Calculated properties

| crystal | space group | system | functional | remark | result |
|---|---|---|---|---|---|
| polar orthorhombic HfO2 | Pca2_1 | F_O–H_i center, lowest-energy configuration for each charge state | HSE06 | not checked against measurements | change in formation energy at a hydrostatic volume change of -1.5% (charge -2, Fermi level at the valence band top) 144 meV; change in formation energy at a hydrostatic volume change of +1.5% (charge -2, Fermi level at the valence band top) -140 meV; change in formation energy at -2% biaxial strain in the (001) plane (charge -2, Fermi level at the valence band top) -3 meV; change in formation energy at +2% biaxial strain in the (001) plane (charge -2, Fermi level at the valence band top) -113 meV; change in formation energy at -1% strain under uniaxial stress along [100] (charge -2, Fermi level at the valence band top) -41 meV; change in formation energy at +1% strain under uniaxial stress along [100] (charge -2, Fermi level at the valence band top) 25 meV |
| elementary step AlF2I* → AlFI* + F* at the Al/Co-terminated (110) surface of CoAl | - | - | harmonic transition-state theory on r²SCAN+rVV10//rev-vdW-DF2 | the same calculation in rev-vdW-DF2 missed its lab check on barriers; a pose with a barely broken bond is lower; the slab's lower magnetic state isn't used | log10 of the forward rate constant in s⁻¹ (200 °C) 7.6; log10 of the forward rate constant in s⁻¹ (300 °C) 8.5; log10 of the forward rate constant in s⁻¹ (400 °C) 9.2 |